{"formula": "α-Ta2C", "sg": "P-3m1", "case": "+3% uniaxial strain along [0001]", "xc": "DFT-PBEsol", "resistivity from phonons at 300 K (in the basal plane) [μΩ cm]": 16.47, "resistivity from phonons at 300 K (along c) [μΩ cm]": 14.95, "electron-phonon coupling constant λ": 0.181, "electrons' mean free path at 300 K [nm]": 16.93, "expt.": "unstrained Ta2C (P-3m1): resistivity = 49 μΩ cm (293 K)"}
{"formula": "TaMoN2", "sg": "P-6m2", "xc": "DFT-PBEsol", "remark": "doubtful", "resistivity from phonons at 300 K (in the basal plane) [μΩ cm]": 38.94, "resistivity from phonons at 300 K (along c) [μΩ cm]": 26.75, "electron-phonon coupling constant λ": 1.071}